Simulation summary

## LaBiNb2O8 (C2)
r2SCAN meta-GGA results
electronic permittivity: 5.28
lowest optical vibration at Γ: 70 cm⁻¹
highest vibration at Γ, with the longitudinal shift: 803 cm⁻¹
mean frequency of the polar vibrations: 97 cm⁻¹

## PbIBr (P2<sub>1</sub>/m, monoclinic)
r2SCAN meta-GGA results
electronic permittivity: 5.09